DFT results

## Ti3CN2 (space group P-3m1), under biaxial strain of +1.5% in the (0001) plane, other dimensions fixed
CHGNet 0.3.0 (machine-learned potential) results
remark: without LO-TO splitting
top optical phonon: 542 cm-1

## Ba2SrZr3O9 (space group Cmmm)
MACE-MPA-0 (machine-learned potential) results
lowest optical phonon at the zone centre (negative if imaginary): -65.91 cm⁻¹

## Ru4Pt2NiAl7 (space group P4mm), at 4 GPa
DFT-r2SCAN results
lattice constant a: 3.001 Å
lattice constant c: 20.34 Å
density: 9.444 g/cm³
mean distance to the nearest neighbour: 2.538 Å
shortest distance from Ru to its first shell of neighbours: 2.510 Å
longest distance from Ru to its first shell of neighbours: 3.001 Å

## BaAl2HfO6 (space group R3), keeping the BaFe2HfO6 lattice
DFT-PBEsol results
calculated smallest direct gap: 3.591 eV

## FeIr2Ni (space group P4/mmm)
revPBE results
remark: not the ground state
density of states within about 0.2 eV of the Fermi level: 1.217 states/eV per atom
mean Fermi velocity: 3.160 10⁵ m/s
spin polarisation near the Fermi level: 21.05 %
largest spin moment on one atom: 2.646 μB

## InGaPSb (space group Pmm2)
MS2 results
calculated band gap: 0.0 eV

## Ni6SbTe2 (space group I4mm), under biaxial strain of +2% in the (110) plane, other dimensions fixed
DFT (LDA) results
density of states within about 0.2 eV of the Fermi level: 0.700 states/eV per atom
mean in-plane stress, positive in tension: 5.496 GPa

## ScInN2 (space group P4/mmm)
PBE0+D3(BJ) results
calculated band gap: 2.3 eV

## Ni2Al (space group P-3m1)
DFT (LDA) results
calculated band gap: 0.0 eV

## wurtzite MgO (space group P63mc)
MACE-MPA-0+D3(BJ) (machine-learned potential) results
lowest optical phonon at the zone centre (negative if imaginary): 182.0 cm⁻¹

## B2 IrAl (space group Pm-3m), -3% uniaxial strain along [111]
DFT (LDA) results
lowest optical phonon at the zone centre (negative if imaginary): 282.9 cm⁻¹

## TaWSe4 (space group P-3m1), +1.6% strain applied along the [1-100] axis
DFT (LDA) results
density of states within about 0.4 eV of the Fermi level: 0.339 states/eV per atom